Computed values

With optB88-vdW//r2SCAN+rVV10, we obtain for the reaction TaCl5 → TaCl4* + Cl* at a full inhibitor layer of aniline (bound by aniline → C6H6N* + ½ H2; 1.9 per nm²) on clean Ru(0001) surface (A = 1.57 nm² per cell) (remark: not checked against measurements; the inhibitors move aside, over an unknown barrier) an adsorbed-product state energy with respect to the isolated reactants of -2.74 eV.
Calculations on *CH2CC → *CHCC + *H over Mo(111) with RPBE//rev-vdW-DF2 (remark: not checked against measurements) yield an energy change of the surface reaction, each species adsorbed on its own of 0.06 eV.